Calculations on Ag2CuCo3O6 [P-3m1] (temperature: 300) with r²SCAN+U yield a c-axis lattice thermal conductivity at 300 K from the Boltzmann transport equation with r2SCAN+U of 28.96 W/(m·K). Calculations on Zn2NiO4 [P4_122] (temperature: 300) with r²SCAN+U yield a c-axis lattice thermal conductivity at 300 K from the Boltzmann transport equation with r2SCAN+U of 15.74 W/(m·K).